Simulation summary

At the r2SCAN level, α-cerium in Fm-3m, no. 225 shows a lightness (L*) of 89, an a* (CIELAB colour) of -3, a CIELAB b* (+ yellow, − blue) of 1 and a chroma (C*_ab) of 3. According to r2SCAN, La4 Pd4 Sr1 in I4/m, no. 87 has a lightness (L*) of 72, an a* (CIELAB colour) of 7, a CIELAB b* (+ yellow, − blue) of 2 and a chroma (C*_ab) of 7. According to r2SCAN, Au1 B1 Zr1 in Cmcm, no. 63 has a lightness (L*) of 74, an a* (CIELAB colour) of 4, a CIELAB b* (+ yellow, − blue) of 1 and a chroma (C*_ab) of 5. At the r2SCAN level, Al1 Ga3 La2 Pd4 in P-4m2, no. 115 shows a lightness (L*) of 81, an a* (CIELAB colour) of -2, a CIELAB b* (+ yellow, − blue) of 13 and a chroma (C*_ab) of 13. According to r2SCAN, YMg9Zn2 in I41/amd has a lightness (L*) of 89, an a* (CIELAB colour) of 0.00, a CIELAB b* (+ yellow, − blue) of -1 and a chroma (C*_ab) of 1. According to r2SCAN, B2 Ir5 Sc2 Zn1 in P4/mbm, no. 127 has a lightness (L*) of 76, an a* (CIELAB colour) of 0.00, a CIELAB b* (+ yellow, − blue) of 1 and a chroma (C*_ab) of 1. At the r2SCAN level, Mg1 Pd1 Sc1 in Cmcm, no. 63 shows a lightness (L*) of 76, an a* (CIELAB colour) of 0.00, a CIELAB b* (+ yellow, − blue) of 6 and a chroma (C*_ab) of 6. At the r2SCAN level, Ag3 Sn1 in Pm-3m, no. 221 shows a lightness (L*) of 84, an a* (CIELAB colour) of 13, a CIELAB b* (+ yellow, − blue) of 2 and a chroma (C*_ab) of 13. According to r2SCAN, Ca1 Mg1 Pt4 in F-43m, no. 216 has a lightness (L*) of 80, an a* (CIELAB colour) of 0.00, a CIELAB b* (+ yellow, − blue) of 1 and a chroma (C*_ab) of 1. At the r2SCAN level, Cu1 Mo1 Rh1 in Imm2, no. 44 shows a lightness (L*) of 82, an a* (CIELAB colour) of -1, a CIELAB b* (+ yellow, − blue) of 0.00 and a chroma (C*_ab) of 1. According to r2SCAN, Au1 Si1 Sr1 Zn2 in I4mm, no. 107 has a lightness (L*) of 78, an a* (CIELAB colour) of -3, a CIELAB b* (+ yellow, − blue) of -3 and a chroma (C*_ab) of 4. At the r2SCAN level, As2 Dy2 Ni1 in P6_3/mmc, no. 194 shows a lightness (L*) of 70, an a* (CIELAB colour) of 0.00, a CIELAB b* (+ yellow, − blue) of 3 and a chroma (C*_ab) of 3.